- AgYO₂ (R3̄m, No. 166): mBEEF (remark: doubtful) directional harmonic mean hole mass ⟨1/mh*⟩⁻¹ 1.296 mₑ
- La₂SrS₂F₄ (I4/mmm, No. 139): PBEsol+D3 directional harmonic mean hole mass ⟨1/mh*⟩⁻¹ 0.614 mₑ
- Sr2Ta2O7 (Cmc21): TASK (remark: doubtful) directional harmonic mean hole mass ⟨1/mh*⟩⁻¹ 1.839 mₑ
- Sn₃CdMg₂O₆ (Cm, No. 8), [100]–[010] shear strain: +6.75%: vdW-DF2 directional harmonic mean hole mass ⟨1/mh*⟩⁻¹ 0.944 mₑ, strain energy Es 2.058 meV/atom, shear stress component 0.512 GPa
- MnB₂GeO₆ (R3̄, No. 148), ferromagnetic: HSE06 (remark: doubtful) directional harmonic mean hole mass ⟨1/mh*⟩⁻¹ 2.656 mₑ
- GaBr₂I (P6₃/mmc, No. 194): PBEsol (remark: doubtful: it relaxed to a cell whose proportions differ from the given one's by over 8%) directional harmonic mean hole mass ⟨1/mh*⟩⁻¹ 1.022 mₑ, c11 10.38 GPa, c12 7.93 GPa, c13 19.72 GPa, c33 54.49 GPa
- CTe2 (P42/mnm): vdW-DF3-opt2 directional harmonic mean hole mass ⟨1/mh*⟩⁻¹ 0.480 mₑ
- InPbCsBr₅Cl (P1, No. 1), under 3 GPa pressure: PBEsol+D3 directional harmonic mean hole mass ⟨1/mh*⟩⁻¹ 1.265 mₑ